According to ωB97M(2)//PBE0-D3(BJ), the gas-phase reaction Co(CO)2(NO)(CNMe) → Co(CO)2(NO) + CNMe (CNMe: methyl isocyanide) (remark: this method missed its lab check; the functionals disagree widely; far from the other functionals) has a ΔH_diss(298 K) of the bond of 262.1 kJ mol⁻¹.

At the PBE0-D3(BJ) on r2SCAN+rVV10 geometries level, the reaction Si-O + HF → Si-F + H-O of one molecule with one Si-O bond in BPSG (Si₂₈B₆P₄O₇₅ model, Si:B:P = 14:3:2) (at one 1.61 Å bond selected for low product energy, attacked Si coordinated by 4 O, leaving O by 1 B and 1 Si, Si–O–B angle 130°) (remark: not checked against measurements; the glass is a bond-switching model) shows an initial-state energy (molecule next to the bond) referenced to the free gas and the bare glass of -0.18 eV.

According to rev-vdW-DF2, the elementary step BH₂OCH(CH₂N(CH₃)₂)(CH₃)* → BHOCH(CH₂N(CH₃)₂)(CH₃)* + H* on the (111) surface of copper has a breaking B-H bond distance at the TS of 1.78 Å, an abs(ν_imag) at the TS, rigid slab of 531 cm-1, a q_ads(TS), net Bader charge of -0.27 e and a ZPE correction to the forward barrier of -0.10 eV.

At the r2SCAN+rVV10 level, the band of the Si-O stretch of OH bonded to Si (mixed with the motion of the slab's own bonds; the higher in wavenumber of 2 such; one mode per cell) on 4H-SiC(0001), with one OH on each top Si atom (1.0 nm² cell) (remark: an idealized termination) shows a mean length of the bonds involved in the stretch of 1.654 Å, an axial component of the bond's Cartesian interatomic force constant of 23.5 eV/Å² and a contribution of the assigned motion to the band of 69 %.

According to rev-vdW-DF2, W(CH₃)₅ adspecies on the Si termination of tetragonal WSi₂(112) has a Bader net charge Q_ads of -1.05 e, an adsorption-induced work function change at a coverage of one adsorbate per 1.24 nm² of -0.29 eV and a wavenumber of the stiffest harmonic adsorbate mode of 3026 cm-1.

According to RPBE//rev-vdW-DF2, the reaction EtCpH* → (EtCp)* + H* on Ni/Si-terminated NiSi(111) (EtCpH: 1-ethylcyclopentadiene) (remark: not checked against measurements) has a reaction energy for separately adsorbed reactants and products of -0.47 eV.

According to r2SCAN, Fe on Ga's site in GaAl7N8 in Cm (an ordered alloy) has a shortest Fe–N bond length, q = +2 of 1.84 Å, a displacement of Fe from the lattice site in charge state +2 of 0.04 Å, a shortest Fe–N bond length, q = +1 of 1.87 Å, a displacement of Fe from the lattice site in charge state +1 of 0.01 Å, a shortest Fe–N bond length, q = 0 of 1.96 Å and a displacement of Fe from the lattice site in charge state 0 of 0.01 Å.

According to HSE06, a Si_{Hf} center in monoclinic HfO₂ (total magnetic moment 0 μB for q = 0 and 1 μB for q = -1, metastable configuration at q = 0) (remark: such values missed their lab check) has an energy released on relaxing charge state 0 from the equilibrium geometry of charge state -1 to its own of 2.11 eV.

At the ωB97M-V//ωB97X-D3(BJ) level, the gas-phase dissociation ZnEt2(NHMe2)⁺ → ZnEt(NHMe2) + C2H5⁺ (remark: not checked against measurements) shows a dissociation energy (T = 0 K) of 3.86 eV.

At the harmonic transition-state theory on RPBE//rev-vdW-DF2 level, splitting of chemisorbed CH₃OH into adsorbed CH₂OH and a hydrogen adatom on Al-terminated RuAl(100) shows a log10 of the forward rate constant in s⁻¹ at 200 °C of -3.2, a log10 of the forward rate constant in s⁻¹ at 300 °C of -0.5, a log10 of the forward rate constant in s⁻¹ at 400 °C of 1.4, a log10 of the reverse rate constant in s⁻¹ at 300 °C, per site at unit coverages of -1.1 and a common logarithm of the reaction probability per molecule striking the surface from the gas at 300 °C of -14.6.

According to HSE06-D3(BJ)//r2SCAN+rVV10, a neutral Sn atom on Ge's site in hydrogen-passivated germanium (001) surface with 2×1 periodicity (surface cell area 1.28 nm²) (remark: r2SCAN+rVV10 missed its lab check) has an energy change on moving the atom from the ninth layer to the top layer of -0.04 eV, a ΔE(9→2), negative when favorable of -0.09 eV, a ΔE_seg (L9 → L3, trough site between dimer rows), <0 favourable of -0.21 eV, an E_seg, 9th → 3rd layer, under a dimer row (negative if favorable) of 0.12 eV, a ΔE_seg (L9 → L4, trough site between dimer rows), <0 favourable of -0.13 eV and a segregation energy from layer 9 to layer 4 (beneath a dimer row), negative if favorable of 0.13 eV.

At the ωB97M-V//ωB97X-D3(BJ) level, the gas-phase dissociation Ge(OH)(OtBu)⁺ → Ge(OtBu) + OH⁺ (remark: not checked against measurements) shows a dissociation energy (T = 0 K) of 8.46 eV.